crystal & symmetry & case & method & remark & result \\
\hline
InAs (F-43m) with P on 3.12% of the As sites (5.6×10²⁰ cm⁻³) & - & periodic array of neutral dopants, at the undoped r2SCAN+rVV10 lattice, no spin-orbit coupling & DFT-r2SCAN & not checked against measurements & number of free carriers per dopant in the host's bands 0.00 \\
β-Si3N4(0001) covered with NH2 (6.0 nm⁻²) and NH (6.0 nm⁻²) & - & band of the torsion of NH2 bonded to Hf (mixed with the wag of NH2 bonded to Hf; one mode per cell) at the reacting site before the step N-HfCl(NH2)2* + NH3 → N-Hf(NH2)3* + HCl (earlier: HfCl4 binds at N-H and loses Cl as HCl, then NH3 replaces the grafted group's Cl with NH2, releasing HCl (twice)), slab model with a cell area of 1.5 nm² & r²SCAN+rVV10 & such values missed their lab check in r2SCAN+rVV10; less sure, as it couples to atoms that were held & harmonic wavenumber 479 cm-1; harmonic wavenumber with D in place of H 367 cm-1 \\
aluminum arsenide (AlAs) & F-43m & silicon on the arsenic sublattice at the As-core 90° Shockley partial dislocation, Burgers vector 1/6⟨112⟩, line along ⟨110⟩, glide plane (111), core structure: glide set, with the double-period reconstruction, one defect per 16.1 Å of line & DFT-r2SCAN & - & distance from Si to its nearest atom (at the core, charge -1) 2.39 Å; Löwdin charge of Si (at the core, charge -1) -0.17 e; distance of its best site from the core's centre (charge -1) 0.6 Å; excess Voronoi volume of its best site in the clean core (charge -1) 2.9 % \\
cubic diamond (carbon) & - & substitutional bismuth dopant (BiC), 1 × 10²⁰ cm⁻³ neutral defects, each with 1 unpaired spin & HSE06 (partly with r²SCAN force constants) + T-matrix and Boltzmann transport & the same calculation in r2SCAN missed its lab check; leaves out scattering by the defect's spin or reorientation; from a small supercell, whose images affect the defect strongly & reduction of the lattice thermal conductivity at 300 K 85 %; added thermal resistivity at 300 K 2.2 m K/kW \\